Calculated properties

## Sc2Y2Al3N7 (Cm)
DFT-PBEsol results
crystal density: 4.647 g/cc
average nearest-neighbor distance: 2.032 angstrom
unit cell dimension a: 9.901 angstrom
cell parameter along the b axis: 4.548 angstrom
lattice parameter c: 7.283 angstrom
lattice parameter β (conventional cell): 103.2 deg

## SiSn (No. 186)
DFT-PBEsol results
crystal density: 4.531 g/cc
average nearest-neighbor distance: 2.591 angstrom
unit cell dimension a: 4.224 angstrom
lattice parameter c: 6.964 angstrom
average Sn-site bond length (4 nearest neighbors): 2.595 angstrom

## AsCaIn (No. 194)
DFT-PBEsol results
crystal density: 5.177 g/cc
average nearest-neighbor distance: 3.040 angstrom
unit cell dimension a: 4.997 angstrom
lattice parameter c: 6.816 angstrom
average In-site bond length (3 nearest neighbors): 2.885 angstrom

## MoO₄Ta (No. 187)
rev-vdW-DF2 results
crystal density: 7.897 g/cc
average nearest-neighbor distance: 2.060 angstrom
unit cell dimension a: 2.896 angstrom
lattice parameter c: 9.867 angstrom
average O-site bond length (3 nearest neighbors): 2.060 angstrom

## BST 50/50 (BaSrTi₂O₆) (No. 38)
DFT-PBE results
crystal density: 5.388 g/cc
average nearest-neighbor distance: 2.120 angstrom
unit cell dimension a: 7.620 angstrom
cell parameter along the b axis: 3.111 angstrom
lattice parameter c: 10.84 angstrom
average Ti-site bond length (6 nearest neighbors): 2.017 angstrom

## LaLi₃PSb (No. 156)
DFT-PBE results
crystal density: 4.226 g/cc
average nearest-neighbor distance: 2.718 angstrom
unit cell dimension a: 4.441 angstrom
lattice parameter c: 7.188 angstrom
average Sb-site bond length (10 nearest neighbors): 2.986 angstrom

## HfWS5 (I4mm)
DFT-PBE results
crystal density: 3.545 g/cc
average nearest-neighbor distance: 2.295 angstrom
unit cell dimension a: 6.509 angstrom
lattice parameter c: 11.56 angstrom
average S-site bond length (2 nearest neighbors): 2.361 angstrom

## Ge₆Si₅Ta (No. 115)
DFT-PBEsol results
crystal density: 4.755 g/cc
average nearest-neighbor distance: 2.418 angstrom
unit cell dimension a: 3.921 angstrom
lattice parameter c: 17.20 angstrom
average Ta-site bond length (4 nearest neighbors): 2.541 angstrom

## rock-salt MgSe (Fm-3m)
DFT-PBE results
crystal density: 4.113 g/cc
average nearest-neighbor distance: 2.752 angstrom
unit cell dimension a: 5.504 angstrom
average Se-site bond length (6 nearest neighbors): 2.752 angstrom
observed: density 4.2 g/cm³ (rock salt), a = 5.46 Å (rock salt, 300 K, X-ray diffraction)

## zinc-blende tin monocarbide (No. 216)
DFT-PBEsol results
crystal density: 6.805 g/cc
average nearest-neighbor distance: 2.180 angstrom
unit cell dimension a: 5.034 angstrom
average Sn-site bond length (4 nearest neighbors): 2.180 angstrom

## tetracobalt nitride (Co₄N) (No. 215)
DFT-PBEsol results
crystal density: 8.308 g/cc
average nearest-neighbor distance: 1.740 angstrom
unit cell dimension a: 3.682 angstrom
average first-shell bond length around the Co site: 1.740 angstrom

## yttrium orthotantalate (YTaO₄) (No. 65)
DFT-r2SCAN results
crystal density: 6.955 g/cc
average nearest-neighbor distance: 2.026 angstrom
unit cell dimension a: 6.923 angstrom
cell parameter along the b axis: 7.139 angstrom
lattice parameter c: 3.225 angstrom
average Y-site bond length (6 nearest neighbors): 2.242 angstrom
observed: YTaO4 (phase not stated): density 7.5 g/cm³ (Nb-activated phosphor)

## CdMgO₄Zn₂ (No. 156), P3m1 atomic arrangement with 30% mixed pairs
DFT-PBE results
crystal density: 5.126 g/cc
average nearest-neighbor distance: 2.017 angstrom
unit cell dimension a: 3.362 angstrom
lattice parameter c: 21.94 angstrom

## BaBeTe₂ (No. 166)
DFT-PBEsol results
crystal density: 5.693 g/cc
average nearest-neighbor distance: 2.962 angstrom
unit cell dimension a: 4.265 angstrom
lattice parameter c: 22.30 angstrom
average Be-site bond length (6 nearest neighbors): 2.814 angstrom

## AgIn (No. 166)
DFT-PBE results
crystal density: 8.584 g/cc
average nearest-neighbor distance: 3.012 angstrom
unit cell dimension a: 3.248 angstrom
lattice parameter c: 14.14 angstrom
shortest distance between silver and a neighbouring atom: 3.012 angstrom

## Li2CrO4 (Cmcm)
DFT-PBEsol results
crystal density: 2.895 g/cc
average nearest-neighbor distance: 1.747 angstrom
unit cell dimension a: 5.662 angstrom
cell parameter along the b axis: 8.439 angstrom
lattice parameter c: 6.236 angstrom
average first-shell bond length around the Li site: 2.096 angstrom
observed: Li2CrO4 (phenacite structure, R-3): density 2.426 g/cm³